According to r2SCAN+rVV10, tris(acetylacetonato)ruthenium adsorbed on a full inhibitor layer of acetic acid (bound by AcOH + NH2* → C2H3O2* + NH3; 4.3 per nm²), less one molecule per cell, on amorphous Si3N4 with surface densities of 4.3 NH2 and 4.3 NH per nm² (supercell area of 1.16 nm²) (remark: one patch of a glass that a learned potential made; the slab has a lower form) has a d_min(H_molecule–N_surface) of 2.36 Å, a z(Ru, precursor) − z(top heavy atom, undisturbed layer) of 2.1 Å and a total Bader charge of the adsorbed molecule of 0.00 e.